Crystal	Space group	Theory	Small-sphere absorption in water over the 400–700 nm range [μm²/μm³]	Small-sphere absorption in water over the 700–1350 nm range [μm²/μm³]
LuIn2Sn	P4/mmm	r2SCAN	12	3.1
La3YBi5	P63/mcm	r2SCAN+rVV10	13	5.1
VRh2Cu	P4/mmm	r2SCAN	7.5	2.3
Mg7Pt2Au2	Imm2	r2SCAN	20	3.0
Sr2PdSn3	Cm	r2SCAN	15	5.3
MgAu2ZnAl	P3m1	r2SCAN	11	8.0
LaCu2Sb2O4Te2	I4/mmm	r2SCAN+rVV10	12	10
HfZn2Al	P4/mmm	r2SCAN	13	7.2